Calculated properties

CaBe2Ge2-type HoIr2Si2 was studied in DFT-r2SCAN, where its 450 nm reflectance equals 46 %, its 550 nm reflectance equals 48 %, its 633 nm reflectance equals 53 % and its 650 nm reflectance equals 53 %.
Within DFT-r2SCAN, NbMn3Rh4 [No. 123] is found to have a magnetization of 1.42 T and a P(EF) of 45 %.